First-principles data

Q: What does r2SCAN give for ordered CuAl0.5Ga0.5I4 (space group C2) (remark: doubtful)?
A: The hole eff. mass (directional harmonic avg.) is 1.228 m₀.

Q: What does HSE06 give for WPtRh intermetallic (space group I4mm)?
A: The enthalpy of formation is -0.3 eV per atom.